Calculated properties

Q: What does r2SCAN meta-GGA give for C2 Ti1 V1 [R-3m]?
A: The B_0 is 293 GPa.

Q: What does r2SCAN+rVV10 give for As1 Cd1 Fr1 [P4/nmm]?
A: The B_0 is 25 GPa.

Q: What does r2SCAN+rVV10 give for Al5 As3 S3 [I212121]?
A: The B_0 is 55 GPa.

Q: What does DFT (PBEsol) give for Ir1 Pt7 Ru8 Sc15 Si1 [Cm]?
A: The B_0 is 168 GPa.

Task: estimate the r2SCAN meta-GGA result for Cs1 Ru2 Sc3 Sn1 [I4/mmm].
Answer: B_0 34 GPa

Q: What does r2SCAN meta-GGA give for Ir1 K1 S2 [P-3m1]?
A: The B_0 is 79 GPa.

Q: What does r2SCAN meta-GGA give for MgPdBr6 [P-31c]?
A: The B_0 is 14 GPa.

Task: estimate the r2SCAN meta-GGA result for Ca2 Nb1 O6 Ru1 [P21/c].
Answer: B_0 185 GPa